Calculated properties

Task: estimate the r²SCAN+rVV10 result for CsInBr3 (space group I4/m).
Answer: enthalpy of formation -1.41 eV atom⁻¹

Task: estimate the r²SCAN result for LiIrGe (space group Pnma).
Answer: enthalpy of formation -0.48 eV atom⁻¹

Q: What does r²SCAN give for K3CuO2 (space group P4_2/mnm) (spin-restricted)?
A: The enthalpy of formation is -1.18 eV atom⁻¹.

Task: estimate the PBE result for CrSe2 (space group I-42d).
Answer: enthalpy of formation -0.20 eV atom⁻¹

Q: What does r²SCAN give for CaLu2O4 (space group R3m)?
A: The enthalpy of formation is -3.51 eV atom⁻¹.

Q: What does r²SCAN give for η-Fe2C?
A: The enthalpy of formation is 0.20 eV atom⁻¹.
Experimentally, Fe2C (phase not stated) has a formation enthalpy of 4.93 kcal/mol (298 K).

Task: estimate the r²SCAN+rVV10 result for α-PbF2 (space group Pnma).
Answer: enthalpy of formation -2.60 eV atom⁻¹
As measured, it has a formation enthalpy of -677 kJ/mol (orthorhombic, 298 K).

Q: What does r²SCAN give for RbCr2F6 (space group Fm-3m)?
A: The enthalpy of formation is -2.98 eV atom⁻¹.

Task: estimate the PBE result for Li2NiN (space group P6/mmm).
Answer: enthalpy of formation -0.35 eV atom⁻¹

Task: estimate the PBE result for 10H-SiC (space group P3m1).
Answer: enthalpy of formation -0.13 eV atom⁻¹
When SiC (phase not stated) is measured, the formation enthalpy is -65.3 kJ/mol (298 K).

Q: What does r²SCAN give for Be2OF2 (space group Cmc21)?
A: The enthalpy of formation is -3.25 eV atom⁻¹.

Task: estimate the r²SCAN result for LaGdPdTe3 (space group Cmcm).
Answer: enthalpy of formation -1.51 eV atom⁻¹

Q: What does r²SCAN give for Sc2PdAl3 (space group R-3m)?
A: The enthalpy of formation is -0.74 eV atom⁻¹.

Task: estimate the r²SCAN+U result for Sr2YMoO6 (space group C2/m).
Answer: enthalpy of formation -3.07 eV atom⁻¹

Task: estimate the r²SCAN+U result for CoS2O7 (space group C2).
Answer: enthalpy of formation -1.45 eV atom⁻¹

Q: What does r²SCAN+rVV10 give for TlCoMn3O8 (space group R3m)?
A: The enthalpy of formation is -1.78 eV atom⁻¹.